First-principles data

According to DFT-r2SCAN, magnesium palladium antimonide (MgPd$_{6}$Sb$_{2}$) [P$\bar{6}$2m] has a quadrupole coupling size (Sb) of 232 MHz and a highest NQR line (Sb) of 69.6 MHz.